DFT (PBEsol) run on FePtNi14 (Amm2, orthorhombic), biaxially strained by -2.25% in the (100) plane finished: longest distance from Fe to its first shell of neighbours = 2.514 Å, strain normal to the (100) plane = 1.486 %
DFT (PBEsol) run on Fe2Pt3Ni2 (Cm, monoclinic), biaxially strained by -3% in the (010) plane finished: longest distance from Fe to its first shell of neighbours = 2.757 Å, strain normal to the (010) plane = 3.163 %
DFT (r2SCAN) run on Y2Fe2In (Cmmm, orthorhombic), biaxially strained by -0.8% in the (010) plane finished: longest distance from Fe to its first shell of neighbours = 2.090 Å, strain normal to the (010) plane = 0.823 %
DFT (PBEsol) run on Fe5CoGa2 (Pbam, orthorhombic), -1% [100] uniaxial strain finished: longest distance from Fe to its first shell of neighbours = 2.584 Å, mean transverse strain = 0.363 %
DFT (PBEsol) run on Fe3CoPtNi7 (Pmmm, orthorhombic), biaxially strained by -0.5% in the (001) plane finished: longest distance from Fe to its first shell of neighbours = 2.570 Å, strain normal to the (001) plane = 0.579 %
DFT (r2SCAN) run on CaIrO3-type Fe2O3, biaxially strained by -0.8% in the (001) plane finished: longest distance from Fe to its first shell of neighbours = 2.608 Å, strain normal to the (001) plane = 1.181 %
DFT (PBEsol) run on Cu3Fe2Co (Pm), at 2 GPa finished: longest distance from Fe to its first shell of neighbours = 2.629 Å, change in volume = -1.064 %
DFT (PBEsol) run on AgFe2SbTe4 (Aem2), +2.4% biaxial strain in the (001) plane finished: longest distance from Fe to its first shell of neighbours = 2.560 Å, strain normal to the (001) plane = -3.657 %
DFT (PBEsol) run on MnFe5GeGa (Amm2, orthorhombic) finished: longest distance from Fe to its first shell of neighbours = 2.647 Å
DFT (PBEsol) run on YMnFeSi2 (F222), at 12 GPa finished: longest distance from Fe to its first shell of neighbours = 2.251 Å, change in volume = -6.633 %
DFT (PBEsol) run on CaFeSi2 (Cmcm, orthorhombic), under 7.5 GPa finished: longest distance from Fe to its first shell of neighbours = 2.302 Å, change in volume = -6.795 %
DFT (r2SCAN) run on Fe4Si3Ge3 (C222, orthorhombic), +1.5% [001] uniaxial strain finished: longest distance from Fe to its first shell of neighbours = 2.920 Å, mean transverse strain = -0.337 %
DFT (PBEsol) run on Fe2Pd2Ni5 (C2/m), +1.5% biaxial strain in the (010) plane finished: longest distance from Fe to its first shell of neighbours = 2.693 Å, strain normal to the (010) plane = -1.979 %
DFT (r2SCAN) run on Mn2Fe3Pt2Ni (Pmm2, orthorhombic), under 9 GPa (remark: not the ground state) finished: longest distance from Fe to its first shell of neighbours = 2.781 Å, change in volume = -5.145 %
DFT (PBEsol) run on TiMnFePt (Pmmm), -2.4% uniaxial strain along [001] finished: longest distance from Fe to its first shell of neighbours = 2.742 Å, mean transverse strain = 0.902 %
r²SCAN+D3(BJ) run on C4H16Cl4FeN2 (P21/c), at 2 GPa finished: longest distance from Fe to its first shell of neighbours = 2.310 Å, change in volume = -12.12 %